{"formula": "ordered Ga0.125Al0.875N", "sg": "Cm, #8", "case": "Cr replacing Al (Cr_{Al}), chemically ordered alloy, 4b site, 4 N neighbors, mean bond length 1.89 Å", "xc": "r2SCAN with HSE06 band edges", "remark": "less sure for a partly filled d or f shell; the host's gap may be too narrow; this method missed its lab check", "(2+/+) double donor level above the valence band [eV]": 0.60, "(2+/+) double donor level below the conduction band [eV]": 4.62, "(+/0) donor level above the valence band [eV]": 2.80, "(+/0) donor level below the conduction band [eV]": 2.43, "(0/-) acceptor level above the valence band [eV]": 3.97, "(0/-) acceptor level below the conduction band [eV]": 1.26}
{"formula": "zinc-blende silicon carbide", "case": "Hf replacing C (Hf_{C})", "xc": "HSE06", "remark": "spin-orbit coupling matters here, and is left out; less sure for a partly filled d or f shell; a charge may not be stable", "(4+/3+) transition level above the valence band [eV]": 0.05, "(4+/3+) transition level below the conduction band [eV]": 2.17, "(3+/2+) triple donor level above the valence band [eV]": 0.23, "(3+/2+) triple donor level below the conduction band [eV]": 2.00, "(2+/+) double donor level above the valence band [eV]": 1.56, "(2+/+) double donor level below the conduction band [eV]": 0.67}
{"formula": "diamond cubic Si", "sg": "Fd-3m", "case": "K on Si's site", "xc": "r2SCAN with HSE06 band edges", "remark": "not converged with the cell's size", "(0/-) acceptor level above the valence band [eV]": 0.96, "(0/-) acceptor level below the conduction band [eV]": 0.18}
{"formula": "B1 magnesium oxide", "case": "Au replacing Mg (Au_{Mg}), charge-state-specific ground-state geometry", "xc": "DD-r2SCAN", "remark": "the spin is unsure; not checked against measurements", "(+/0) donor level above the valence band [eV]": 3.52, "pressure coefficient of the (+1/0) charge transition level with respect to the valence band edge [meV/GPa]": 18, "pressure derivative of the (+1/0) level depth below the conduction-band minimum [meV/GPa]": 47}
{"formula": "α-quartz SiO2", "sg": "P3221", "case": "Ga on Si's site next to interstitial H, net spin 1 μB at charge +1 and 0 μB at charge 0", "xc": "DD-r2SCAN", "(+/0) donor level above the valence band [eV]": 1.93, "(+/0) donor level below the conduction band [eV]": 8.65}
{"formula": "ordered Sc0.125Al0.875N", "sg": "Cm, #8", "case": "Co replacing Al (Co_{Al}), ordered alloy, Wyckoff position 2a, coordinated by 4 N at an average distance of 1.91 Å", "xc": "DD-RSH-CAM", "remark": "less sure for a partly filled d or f shell; the carriers may be the host's own; a charge may not be stable; this method missed its lab check", "(4+/+) transition level above the valence band [eV]": 0.31, "(4+/+) transition level below the conduction band [eV]": 5.70}
{"formula": "wurtzite GaN", "sg": "P63mc", "case": "interstitial W, net spin 2 μB at charge +2 and 1 μB at charge +1, in a metastable form at charge +1", "xc": "r2SCAN", "remark": "this method missed its lab check", "(2+/+) double donor level above the valence band [eV]": 2.26, "(2+/+) double donor level below the conduction band [eV]": 0.10}
{"formula": "α-silicon nitride", "case": "Nb replacing Si (Nb_{Si}), 6c site, 4-fold coordinated by nitrogen, average site–N distance 1.74 Å", "xc": "r2SCAN with HSE06 band edges", "remark": "less sure for a partly filled d or f shell; the host's gap may be too narrow; this method missed its lab check", "(+/0) donor level above the valence band [eV]": 3.09, "(+/0) donor level below the conduction band [eV]": 3.04, "(0/-) acceptor level above the valence band [eV]": 4.11, "(0/-) acceptor level below the conduction band [eV]": 2.02}
{"formula": "interstitial O in amorphous In-Ga-Zn oxide (In:Ga:Zn = 1:3:6)", "case": "at a site where it rests at charge 0 as a peroxide ion, with O bonded to Ga at 1.94 Å, Ga at 1.97 Å, Zn at 2.35 Å, and O bonded to Zn at 2.06 Å, Zn at 2.32 Å, Zn at 2.49 Å", "xc": "HSE06", "remark": "a learned potential made the glass; not checked against measurements, and a related check on crystals missed; one site in one model", "(0/2-) transition level above the valence band [eV]": 0.94}
{"formula": "GeSi3", "sg": "P-4m2", "case": "interstitial Fe, an ordered alloy", "xc": "DD-RSH-CAM", "remark": "a lower state may be missing; less sure for a partly filled d or f shell; a charge may not be stable; this method missed its lab check", "(2+/+) double donor level above the valence band [eV]": 0.17, "(2+/+) double donor level below the conduction band [eV]": 0.72}
{"formula": "Se adatom on a freestanding GaSe monolayer", "xc": "rev-vdW-DF2", "remark": "the same atoms are lower as another defect; such values missed their lab check", "(+/0) donor level above the valence band [eV]": -0.06, "(+/0) donor level below the conduction band [eV]": 1.92, "ε(+1/0) − E_vac [eV]": -6.07, "(0/-) acceptor level above the valence band [eV]": 2.27, "(0/-) acceptor level below the conduction band [eV]": -0.41, "ε(0/-1) − E_vac [eV]": -3.74}
{"formula": "wurtzite aluminum nitride", "case": "C in an interstitial position (C_{i}), charge-state-specific ground-state geometry", "xc": "DD-r2SCAN", "remark": "not checked against measurements", "(2+/+) double donor level above the valence band [eV]": 2.55, "pressure coefficient of the (+2/+1) charge transition level with respect to the valence band edge [meV/GPa]": 4, "pressure derivative of the (+2/+1) level depth below the conduction-band minimum [meV/GPa]": 40}
{"formula": "baddeleyite (zirconia)", "case": "Si replacing Zr (Si_{Zr}), net magnetization 0 μB (q = 0), 1 μB (q = -1), metastable geometry for q = -1", "xc": "HISS", "remark": "this method missed its lab check", "(0/-) acceptor level above the valence band [eV]": 5.93, "(0/-) acceptor level below the conduction band [eV]": 0.20}
{"formula": "an adatom of C on free-standing monolayer 2H-MoSe2", "xc": "r2SCAN+rVV10+SOC", "remark": "the same atoms are lower as another defect; such values missed their lab check", "(2+/+) double donor level above the valence band [eV]": -0.37, "(2+/+) double donor level below the conduction band [eV]": 1.83, "ε(+2/+1) − E_vac [eV]": -5.85, "(+/0) donor level above the valence band [eV]": 0.41, "(+/0) donor level below the conduction band [eV]": 1.05, "ε(+1/0) − E_vac [eV]": -5.07}
{"formula": "cristobalite-like germanium diselenide", "sg": "I-42d, #122", "case": "Si replacing Se (Si_{Se})", "xc": "r2SCAN+rVV10 with HSE06 band edges", "remark": "a charge may not be stable", "(-/2-) double acceptor level above the valence band [eV]": 1.47, "(-/2-) double acceptor level below the conduction band [eV]": 0.91}
{"formula": "zinc-blende aluminum arsenide", "case": "complex of H in an interstitial position and an As vacancy defect (H_{i}–Vac_{As}), charge-state-specific ground-state geometry", "xc": "HSE06", "remark": "not checked against measurements", "(0/-) acceptor level above the valence band [eV]": 1.84, "pressure coefficient of the (0/-1) charge transition level with respect to the valence band edge [meV/GPa]": -3, "pressure derivative of the (0/-1) level depth below the conduction-band minimum [meV/GPa]": -18}
{"formula": "cubic diamond (carbon)", "case": "complex of As on a lattice site and Al on a lattice site (As_{C}–Al_{C}), charge-state-specific ground-state geometry", "xc": "r2SCAN", "remark": "the pair may not be bound", "(+/0) donor level above the valence band [eV]": 0.72, "pressure coefficient of the (+1/0) charge transition level with respect to the valence band edge [meV/GPa]": 9, "pressure derivative of the (+1/0) level depth below the conduction-band minimum [meV/GPa]": -4}
{"formula": "B4 zinc oxide", "case": "Cu replacing Zn (Cu_{Zn})", "xc": "r2SCAN with HSE06 band edges", "remark": "less sure for a partly filled d or f shell; the host's gap may be too narrow; this method missed its lab check", "(+/0) donor level above the valence band [eV]": 0.95, "(+/0) donor level below the conduction band [eV]": 1.59}
{"formula": "zeta-niobium pentoxide", "case": "S replacing O (S_{O}), site 8f (2 × Nb, mean bond length 1.94 Å)", "xc": "HSE06", "remark": "an unsure finite-size correction; the host's gap is unsure", "(6+/4+) transition level above the valence band [eV]": 2.54, "(6+/4+) transition level below the conduction band [eV]": 1.63}
{"formula": "Hf-substitutional Cu in freestanding ML 1T-HfS2", "xc": "r2SCAN+rVV10", "remark": "such values missed their lab check", "(-/2-) double acceptor level above the valence band [eV]": 1.27, "(-/2-) double acceptor level below the conduction band [eV]": 0.36, "ε(-1/-2) − E_vac [eV]": -5.44}
{"formula": "monoclinic hafnium oxide", "sg": "P21/c, #14", "case": "Rh replacing Hf (Rh_{Hf})", "xc": "r2SCAN with HSE06 band edges", "remark": "less sure for a partly filled d or f shell; the host's gap may be too narrow", "(+/0) donor level above the valence band [eV]": 1.17, "(+/0) donor level below the conduction band [eV]": 4.51, "(0/-) acceptor level above the valence band [eV]": 1.95, "(0/-) acceptor level below the conduction band [eV]": 3.74, "(-/3-) transition level above the valence band [eV]": 4.11, "(-/3-) transition level below the conduction band [eV]": 1.57}
{"formula": "monoclinic gallium oxide", "case": "C replacing O (C_{O}), O sublattice position coordinated by 3 Ga atoms, mean separation 1.87 Å, total spin magnetization 0 μB (charge state +2), 1 μB (charge state +1), metastable state of the +2 defect", "xc": "DD-r2SCAN", "remark": "one charge is never the lowest (negative U); a lower electronic state was found", "(2+/+) double donor level above the valence band [eV]": 2.02, "(2+/+) double donor level below the conduction band [eV]": 3.52}
{"formula": "anatase (titanium dioxide)", "case": "Ru replacing Ti (Ru_{Ti})", "xc": "DD-RSH-CAM", "remark": "less sure for a partly filled d or f shell", "(+/0) donor level above the valence band [eV]": 2.68, "(+/0) donor level below the conduction band [eV]": 1.98, "(0/-) acceptor level above the valence band [eV]": 3.55, "(0/-) acceptor level below the conduction band [eV]": 1.11, "(-/2-) double acceptor level above the valence band [eV]": 4.34, "(-/2-) double acceptor level below the conduction band [eV]": 0.32}
{"formula": "an adatom of Ti on free-standing monolayer 1T-PtSe2", "xc": "r2SCAN+rVV10", "remark": "the carrier is lower when delocalised; the same atoms are lower as another defect; such values missed their lab check", "(0/-) acceptor level above the valence band [eV]": 2.21, "(0/-) acceptor level below the conduction band [eV]": -0.64, "ε(0/-1) − E_vac [eV]": -3.74}